First-principles data

Q: What does r2SCAN give for AlMnCu2 Heusler alloy (space group Fm-3m)?
A: The ω_p,mid/ω_p,max (principal values) is 1, the solar absorption efficiency of a flat surface is 35 %, the daylight transmittance at a film thickness of 10 nm is 57 %, the LSPR quality factor −ε′/ε″ (λ = 633 nm) is 1.33, the reflectance at 633 nm is 70 % and the polarization contrast in reflectance at 633 nm is 0 points.

Task: estimate the r2SCAN result for RhNb5Ta6 (space group Immm).
Answer: ω_p,mid/ω_p,max (principal values) 0.81, solar absorption efficiency of a flat surface 33 %, daylight transmittance at a film thickness of 10 nm 22 %, LSPR quality factor −ε′/ε″ (λ = 633 nm) 0.34, reflectance at 633 nm 62 % and polarization contrast in reflectance at 633 nm 1 points